1. Mg₂Nb₃O₈ (C2/m): MACE-MPA-0 (machine-learned potential) mean atomic volume 12.0 A^3/atom
2. Cu3Ni2 (P-3m1): DFT-LDA density of states within about 0.2 eV of the Fermi energy 1.163 states/eV per atom
3. PW (P6₃/mmc): rSCAN (remark: doubtful: it includes the strain energy of another functional's geometry) total energy with respect to the Pnma structure 672.3 meV atom⁻¹
4. HfPt₃ (Pm3̄m), fixed CrPt₃ cell: rev-vdW-DF2 B_0 378 GPa